Computed values

| Compound | Case | Functional | d_min(N_ads-Rh_surf) [angstrom] | Largest Δr(N–H) upon adsorption [angstrom] |
|---|---|---|---|---|
| NH3 adsorbed on bare Rh(111) | coverage 1.01 per nm², intact | r²SCAN+rVV10 | 2.13 | 0.003 |